Simulation summary

Crystal; Symmetry; Case; Functional; Result; experiment
CrKr2F10; R-3m; -; r2SCAN+rVV10; net magnetic moment μ 0.00 μ_B/atom; -
Fe3Ni; P4/mmm; -; G0W0 from PBEsol; "electron inelastic mean free path at 2 eV (G0W0 on top of PBEsol) 0.9 nm; G0W0/PBEsol hot-hole lifetime at 2 eV 2.5 fs; majority/minority spin ratio of the hot-electron mean free path at 2 eV from one-shot GW on top of PBEsol 21.4"; -
omeiite (OsAs2); Pnnm; temperature: 300, bands: hse06, carriers: electrons, doping: 19; AMSET without the carriers' screening of phonons (r2SCAN's bands fitted to HSE06's, with spin-orbit coupling); "AMSET-calculated electron mobility μe at 300 K 84 cm² V⁻¹ s⁻¹; AMSET electron mobility along the second-best axis at 300 K 95 cm² V⁻¹ s⁻¹; fraction of electron scattering due to polar phonons in the pure crystal at 300 K 97 %; polar optical phonon scattering rate of electrons in the pure crystal at 300 K 27.7 per ps; μn from AMSET at 300 K and 10¹⁹ electrons/cm³ 60 cm² V⁻¹ s⁻¹; electron conductivity σn at 300 K (10¹⁹ electrons/cm³, AMSET) 96 S/cm"; -
Ta2MoN3; P-62m; -; DFT (r2SCAN); formation energy -1.02 eV/atom; -
Er2SnS5; Imm2; -; DFT (r2SCAN); average volume per atom 25.7 Å^3/atom; -
Ga4Ge2As4H5BrCl4; P3m1; -; r2SCAN with independent particles and HSE06's gap; "polarization-dependent absorption edge shift 2.70 eV; high-frequency dielectric constant ε∞ in the independent-particle approximation 5.65; maximum theoretical power conversion efficiency (PCE) of a solar absorber layer 500 nm thick 25.5 %; absorption coefficient at 589 nm 2.54 per μm"; -
RaSrGe; Pnma; -; DFT (r2SCAN); formation energy -0.59 eV/atom; -
L12 FePd3; Pm-3m; -; DFT (r2SCAN); "volumetric mass density 10.81 g/cm³; formation energy with respect to competing phases 2 meV/atom; E_coh 4.39 eV/atom; density of states at the Fermi level 0.46 per eV per atom"; -
TiPtSi; F-43m; -; HSEsol; formation energy -1.12 eV/atom; -
La8BiP6S; Fm-3m; (100) surface; DFT (r2SCAN); surface formation energy 0.61 J m-2; -
LiCa2In; Fm-3m; -; DFT (r2SCAN); computed band gap 0.00 eV; -
GdFe3O6; Pnma; -; DFT (r2SCAN); "maximum magnetic moment on an individual atom 6.86 Bohr magnetons; saturation magnetic polarisation Js 0.00 T; E(lowest non-FM order) − E(FM) -140 meV per magnetic atom"; -
spinel MgRh2O4 (1 0 0); -; -; DFT (r2SCAN); surface formation energy 1.66 J m-2; -
AcAlO3; Pm-3m; -; DFT (r2SCAN); average volume per atom 11.5 Å^3/atom; -
CoPd2Ag; P-6m2; -; DFT (r2SCAN); "maximum magnetic moment on an individual atom 2.26 Bohr magnetons; saturation magnetic polarisation Js 0.52 T; magnitude of the spin polarisation P at the Fermi energy 67 %; E(lowest non-FM order) − E(FM) 7 meV per magnetic atom"; -
AgAsO3; R-3; -; HSE06+D3; net magnetic moment μ 0.00 μ_B/atom; -
CsY7Bi2Te6; R-3m; -; r2SCAN+rVV10; "elastic shear modulus 26 GPa; elastic modulus 67 GPa"; -
TaReB (2 0 1); Pmma; -; DFT (r2SCAN); surface formation energy 3.63 J m-2; -
Fe3PdN; Pm-3m; -; DFT (r2SCAN); "elastic shear modulus 51 GPa; elastic modulus 141 GPa"; -
2H-molybdenum diselenide; -; -; HSE06, on the structure from r2SCAN+rVV10; optical dielectric constant ε∞ calculated with HSE06 12.46; electronic permittivity = 17.1 (2H, in the basal plane, infrared reflectivity)
Cs2Te; Pnma; -; hybrid DFT (HSE06); computed smallest direct gap 2.65 eV; band gap = 3.3 eV
Fe4Ge; I4/m; -; DFT (r2SCAN); net magnetic moment μ 2.06 μ_B/atom; -
FeAu2RhO4; R-3m; -; r2SCAN+U; "volumetric mass density 10.15 g/cm³; formation energy with respect to competing phases 40 meV/atom"; -
ZnGa4N5; I-4; -; DFT (r2SCAN); net magnetic moment μ 0.00 μ_B/atom; -
calcite-type magnesium carbonate; -; -; DFT (r2SCAN); "elastic shear modulus 72 GPa; elastic modulus 179 GPa"; shear modulus = 67.93 GPa (calcite type, 298 K, Hill average from measured single-crystal stiffnesses, ultrasonic pulse), Young's modulus = 169.7 GPa (magnesite)
galena (PbS); Fm-3m; -; r2SCAN, for its lowest face; "γs 0.25 J m-2; ionisation energy (IE) for this crystal face 4.41 eV"; -
RbYHf2O6; P2/m; -; r2SCAN0; net magnetic moment μ 0.00 μ_B/atom; -
Y2MnO5; C2/m; (001) surface; DFT (r2SCAN); surface formation energy 1.27 J m-2; -
MgGa2GeSb4; I-4; -; hybrid DFT (HSE06); computed smallest direct gap 0.24 eV; -
Mo4P3Te2; R3m; spin-orbit: if heavy; the Boltzmann equation for a metal (on r2SCAN's electron-phonon coupling, with PBEsol's spin-orbit correction); "phonon-limited electrical resistivity at 300 K (r2SCAN, including any spin-orbit correction) 26.83 uOhm cm; electrical resistivity due to phonon scattering at 300 K along the least resistive direction 17.92 uOhm cm; ratio of the largest to the smallest principal resistivity 266.22; electron λ_mfp (300 K, r2SCAN, any SOC correction applied) 10.6 nm; τ_Drude (300 K, r2SCAN, SOC-corrected where applicable) 20.5 fs; line resistivity at 8 nm linewidth and 300 K (square cross-section, r2SCAN with any spin-orbit coupling correction) 29.8 uOhm cm"; -
KBaInWO6; F-43m; -; Meep, on r2SCAN with the gap of HSE06; "WGP ER (λ = 248 nm) 4.6 dB; wire-grid polarizer transmittance at 248 nm 85 %"; -
lithium lutetium fluoride; P-42c; -; DFT (r2SCAN); "elastic shear modulus 29 GPa; elastic modulus 80 GPa"; -